Simulation summary

Within r2SCAN, tetragonal ordered MnGa₀.₅Al₀.₅Si (P4mm, No. 99) is found to have a mass per unit volume of 6.09 g/cm3, a signed distance to the hull of all other phases (positive above) of 40 meV/atom and a cohesion energy of 3.94 eV per atom. Within r2SCAN, NdLuF$_{6}$ (P321, #150) is found to have a mass per unit volume of 7.52 g/cm3 and a signed distance to the hull of all other phases (positive above) of 33 meV/atom.